Simulation summary

Ta4Mo in No. 87 by PBEsol+DMFT -> maximum PM-phase persistent d-shell moment 0.070 μ_B, largest instantaneous d-shell magnetic moment 1.700 μ_B, QP mass enhancement 1.011
Mo2WMn6Pt3 in C2/m by PBEsol+DMFT -> maximum PM-phase persistent d-shell moment 1.140 μ_B, largest instantaneous d-shell magnetic moment 2.310 μ_B, QP mass enhancement 2.394
MoV in No. 221 by PBEsol+DMFT -> maximum PM-phase persistent d-shell moment 0.064 μ_B, largest instantaneous d-shell magnetic moment 1.807 μ_B, QP mass enhancement 1.155
Ca2Co4B4ON in Cmmm, +2.4% uniaxial strain along [100], other dimensions held by PBEsol+DMFT -> maximum PM-phase persistent d-shell moment 0.188 μ_B, largest instantaneous d-shell magnetic moment 1.411 μ_B, QP mass enhancement 1.464
A15 Cr3Pt in Pm-3n, at 6 GPa by PBEsol+DMFT -> maximum PM-phase persistent d-shell moment 0.529 μ_B, largest instantaneous d-shell magnetic moment 2.108 μ_B, QP mass enhancement 1.562
SrNi2F6 in No. 162 by PBEsol+DMFT -> maximum PM-phase persistent d-shell moment 1.933 μ_B, largest instantaneous d-shell magnetic moment 1.950 μ_B
Ni4PtAl5 in No. 123 by PBEsol+DMFT -> maximum PM-phase persistent d-shell moment 0.048 μ_B, largest instantaneous d-shell magnetic moment 0.938 μ_B, QP mass enhancement 1.121
Sc2NiZn in P4/mmm by PBEsol+DMFT -> maximum PM-phase persistent d-shell moment 0.070 μ_B, largest instantaneous d-shell magnetic moment 1.020 μ_B, QP mass enhancement 1.078
TiPt2S3Se3 in No. 156, under biaxial strain of -1.5% in the (0001) plane by PBEsol+DMFT -> maximum PM-phase persistent d-shell moment 0.000 μ_B, largest instantaneous d-shell magnetic moment 1.454 μ_B
Ti2VBi in P4/mmm by PBEsol+DMFT -> maximum PM-phase persistent d-shell moment 0.337 μ_B, largest instantaneous d-shell magnetic moment 1.907 μ_B, QP mass enhancement 1.290
RuPt5 in Cmmm by PBEsol+DMFT -> maximum PM-phase persistent d-shell moment 0.459 μ_B, largest instantaneous d-shell magnetic moment 1.658 μ_B, QP mass enhancement 1.122
Ti2VC3 in P4/mmm by PBEsol+DMFT -> maximum PM-phase persistent d-shell moment 0.152 μ_B, largest instantaneous d-shell magnetic moment 1.722 μ_B, QP mass enhancement 1.125
L12 TiCo3 in No. 221 by PBEsol+DMFT -> maximum PM-phase persistent d-shell moment 0.374 μ_B, largest instantaneous d-shell magnetic moment 1.616 μ_B, QP mass enhancement 1.692
MnPtCu2 in I4/mmm by PBEsol+DMFT -> maximum PM-phase persistent d-shell moment 3.787 μ_B, largest instantaneous d-shell magnetic moment 3.900 μ_B
ordered CuS0.25Se0.25Te0.5 in No. 156, under biaxial strain of +2% in the (10-10) plane by PBEsol+DMFT -> maximum PM-phase persistent d-shell moment 0.029 μ_B, largest instantaneous d-shell magnetic moment 0.477 μ_B, QP mass enhancement 1.016
YNi4In in No. 216 by PBEsol+DMFT -> maximum PM-phase persistent d-shell moment 0.092 μ_B, largest instantaneous d-shell magnetic moment 1.012 μ_B, QP mass enhancement 1.490
VB2 in R-3m, +1.6% uniaxial strain along [0001] by PBEsol+DMFT -> maximum PM-phase persistent d-shell moment 0.070 μ_B, largest instantaneous d-shell magnetic moment 1.770 μ_B, QP mass enhancement 1.182
Nb2Pt3 in No. 139 by PBEsol+DMFT -> maximum PM-phase persistent d-shell moment 0.098 μ_B, largest instantaneous d-shell magnetic moment 1.716 μ_B, QP mass enhancement 1.062
V2CGe in No. 12 by PBEsol+DMFT -> maximum PM-phase persistent d-shell moment 0.218 μ_B, largest instantaneous d-shell magnetic moment 1.806 μ_B, QP mass enhancement 1.231
TaZrMn4 in No. 216 by PBEsol+DMFT -> maximum PM-phase persistent d-shell moment 0.753 μ_B, largest instantaneous d-shell magnetic moment 2.142 μ_B, QP mass enhancement 1.730
TiAl2Si in No. 139 by PBEsol+DMFT -> maximum PM-phase persistent d-shell moment 0.133 μ_B, largest instantaneous d-shell magnetic moment 1.648 μ_B, QP mass enhancement 1.106
VAl in No. 51 by PBEsol+DMFT -> maximum PM-phase persistent d-shell moment 0.358 μ_B, largest instantaneous d-shell magnetic moment 1.901 μ_B, QP mass enhancement 1.422
CaRh3SiGe in No. 187 by PBEsol+DMFT -> maximum PM-phase persistent d-shell moment 0.000 μ_B, largest instantaneous d-shell magnetic moment 1.117 μ_B, QP mass enhancement 1.067
HfMo2NbN4 in Pmm2 by PBEsol+DMFT -> maximum PM-phase persistent d-shell moment 0.125 μ_B, largest instantaneous d-shell magnetic moment 1.670 μ_B, QP mass enhancement 1.121